Computed values

GePdPt [P3m1]; SevenNet-l3i5 (machine-learned potential) (remark: doubtful: it relaxed to a cell whose proportions differ from the given one's by over 8%); V/N: 16 Å^3/atom
SiTiW(100) surface [Pnma], 10.0 Å slab; r2SCAN+SOC; WF: 3.3 eV
Pt7Sb2Sn [I4/mmm]; DFT (PBEsol); elastic stiffness c33: 253.2 GPa; elastic stiffness c44: 65.69 GPa; polycrystalline Poisson's ratio ν (Hill average): 0.352; speed of sound (longitudinal, polycrystalline): 4.161 km/s; vt (polycrystal): 1.986 km/s; θD^el: 254.5 K
In8N3P2As3 [Pm], neutral N vacancy (site 2 of 3), 32-atom cell; DFT (r2SCAN); average displacement of first-nearest-neighbor atoms away from the defect site: 0.093 Å; greatest distance moved by any host atom: 0.668 Å